Calculated properties

Within r²SCAN+rVV10, one CO molecule on free-standing monolayer h-BN with a ten-atom hole (two fused rings) whose 8 rim atoms each carry one H (at the saddle point for crossing the sheet, with one of the relaxed defect's two inequivalent sides defined as upper) is found to have a O-C bond length in the molecule of 1.136 Å, an aperture widening (avg. in-plane shift of nearest atoms away from guest) of 0.07 Å, a largest shift in position of a sheet atom of 1.14 Å, a distortion energy of the sheet of 0.14 eV and a M_tot (spin) of 0.00 μ_B.